| crystal | system | functional | remark | ¹¹⁵In quadrupolar coupling constant C_Q [MHz] |
|---|---|---|---|---|
| a-InZnO (In:Zn = 1:1) | In atom (bonded to 6 O; 2.86 Å from the defect) at an O vacancy with one H 2.0 Å away (charge -1; as H on metal; the missing O was bonded to 3 In and 1 Zn; the metals nearest to the vacant site are Zn at 1.5 Å, In at 2.0 Å, In at 2.3 Å, In at 2.8 Å and In at 3.0 Å) | LAK on r²SCAN geometries | such values missed their lab check, which had only other elements; a learned potential made the glass; it may ionize in a larger cell; metals trap two of the electrons, and in HSE06 such forms are almost never as stable as charge +1 | -165 |